compound & system & method & remark & result \\
\hline
(2×2)-reconstructed GaAs(100) surface with singly H-capped As dimers & etch step *Ga + *AsH + HF(g) + HF(g) → *Ga-F + *AsH-H + HF(g) (HF splitting its H-F bond over Ga and AsH, with a second HF as the proton's relay), surface unit cell of 1.28 nm² & ωB97M-V//r²SCAN+rVV10 & not checked against measurements & co-adsorption energy of both molecules before reaction (negative if bound) -0.77 eV; reaction energy (from the separated reactants to the separated products) -0.22 eV; reaction energy (from the separated reactants to the adsorbed products, before desorption) -0.69 eV; desorption energy of the gaseous product 0.47 eV \\
α-cristobalite SiO2(101) with 4.9 Cl per nm² & etch step (*O)SiCl3 + HCl(g) + H2O(g) → *OH + H2O(g) + SiCl4(g) (HCl breaking the last Si-O back bond, with H2O as the proton's relay; once the site has reacted with 2 HCl), 1.63 nm² cell & HSE06-D3(BJ)//r²SCAN+rVV10 with a ωB97M-V cluster correction & not checked against measurements & co-adsorption energy of both molecules before reaction (negative if bound) -0.58 eV; reaction energy (from the separated reactants to the separated products) 0.49 eV; reaction energy (from the separated reactants to the adsorbed products, before desorption) -0.61 eV; desorption energy of both gaseous products 1.10 eV \\
Ge(111), with one H on each top Ge atom & etch step (*Ge)GeHCl2 + HF(g) + H2O(g) → *GeH + GeHCl2F(g) + H2O(g) (HF breaking the last Ge-Ge back bond, with H2O as the proton's relay), 1.25 nm² cell & HSE06-D3(BJ)//r²SCAN+rVV10 & not checked against measurements & co-adsorption energy of both molecules before reaction (negative if bound) -0.80 eV; reaction energy (from the separated reactants to the separated products) 0.52 eV; reaction energy (from the separated reactants to the adsorbed products, before desorption) -0.06 eV; desorption energy of both gaseous products 0.59 eV \\
β-Si3N4(10-10) surface with 4.5 NH2 groups and 4.5 NH groups per nm² & etch step (*N)3SiF + HF(g) + NH3(g) → (*N)2SiF2 + *NH + NH3(g) (HF breaking the Si-N back bond, with NH3 as the proton's relay), 1.32 nm² supercell & r²SCAN+rVV10 & not checked against measurements & co-adsorption energy of both molecules before reaction (negative if bound) -1.49 eV; reaction energy (from the separated reactants to the separated products) -0.41 eV; reaction energy (from the separated reactants to the separated products, at the best site found) -0.69 eV; reaction energy (from the separated reactants to the adsorbed products, before desorption) -0.86 eV \\
OH-passivated Si(111) with one OH per outermost Si atom & etch step (*Si)3Si(OH) + HF(g) + H2O(g) → (*Si)2SiF(OH) + *SiH + H2O(g) (HF breaking the Si-Si back bond, with H2O as the proton's relay), 1.15 nm² supercell & HSE06-D3(BJ)//r²SCAN+rVV10 with a CCSD(T) cluster correction & not checked against measurements & co-adsorption energy of both molecules before reaction (negative if bound) -1.46 eV; reaction energy (from the separated reactants to the separated products) -0.73 eV; reaction energy (from the separated reactants to the adsorbed products, before desorption) -1.21 eV; desorption energy of the gaseous product 0.48 eV \\
amorphous Si2N2O with 1.7 NH2, 3.4 OH and 3.4 NH per nm² & etch step (*NH)(*O)Si(OH)2 + H2O(g) + H2O(g) → (*O)Si(OH)3 + *NH2 + H2O(g) (H2O breaking the Si-N back bond, with a second H2O as the proton's relay; once the site has reacted with 1 H2O), at the Si that starts bonded to O at 1.62, O at 1.63, O at 1.66 and N at 1.71 Å, whose 1.71 Å bond breaks, 1.18 nm² cell & RPBE//r²SCAN+rVV10 & not checked against measurements; one patch of a glass that a learned potential made; one site of one small amorphous model; the surface is metastable, as it has a lower form & co-adsorption energy of both molecules before reaction (negative if bound) -0.71 eV \\
fluorinated β-Ga2O3(010) with surface densities of 2.9 nm⁻² terminal F and 8.7 nm⁻² bridging F & etch step *GaF2 + *O + HF(g) + H2O(g) → *GaF2-F + *O-H + H2O(g) (HF splitting its H-F bond over GaF2 and O, with H2O as the proton's relay), at a site with one Ga that starts bonded to F at 1.75, F at 1.99, O at 1.87, O at 1.87 and O at 2.05 Å, 1.37 nm² cell & HSE06-D3(BJ)//r²SCAN+rVV10 & not checked against measurements; the surface is metastable, as it has a lower form & co-adsorption energy of both molecules before reaction (negative if bound) -2.42 eV; reaction energy (from the separated reactants to the separated products) -0.38 eV \\
hydroxylated monoclinic HfO2(001), with 7.6 bridging OH per nm² & etch step *Hf + *OH + HF(g) + NH3(g) → *Hf-F + H2O(g) + NH3(g) (HF turning OH into H2O, with NH3 as the proton's relay), surface unit cell of 1.06 nm² & rev-vdW-DF2//r²SCAN+rVV10 & not checked against measurements & co-adsorption energy of both molecules before reaction (negative if bound) -1.23 eV; reaction energy (from the separated reactants to the separated products) 0.40 eV; reaction energy (from the separated reactants to the separated products, at the best site found) -0.44 eV \\
Si0.5Ge0.5(100), with OH on each dimer's Si and H on its Ge, on alternate sides of the row & etch step (*GeH)(*Si)2Si(OH) + HF(g) + H2O(g) → (*GeH)(*Si)2SiF + H2O(g) + H2O(g) (HF replacing OH, with H2O as the proton's relay), at the Si that starts bonded to O at 1.66, Si at 2.35, Si at 2.36 and Ge at 2.47 Å, whose 1.66 Å bond breaks, 1.22 nm² cell & r²SCAN+rVV10 & not checked against measurements; one random arrangement of the alloy & co-adsorption energy of both molecules before reaction (negative if bound) -1.39 eV; reaction energy (from the separated reactants to the separated products) -0.39 eV; reaction energy (from the separated reactants to the adsorbed products, before desorption) -1.32 eV; desorption energy of both gaseous products 0.93 eV \\
AlN(10-10) with all top-layer Al and N atoms singly terminated by OH and H, respectively & etch step *Al + *OH + HF(g) + H2O(g) → *Al-F + H2O(g) + H2O(g) (HF turning OH into H2O, with H2O as the proton's relay), 0.93 nm² supercell & r²SCAN+rVV10 & not checked against measurements; the surface is metastable, as it has a lower form & co-adsorption energy of both molecules before reaction (negative if bound) -1.30 eV; reaction energy (from the separated reactants to the separated products) -0.43 eV; reaction energy (from the separated reactants to the separated products, at the best site found) -0.43 eV; reaction energy (from the separated reactants to the adsorbed products, before desorption) -1.49 eV; desorption energy of both gaseous products 1.06 eV \\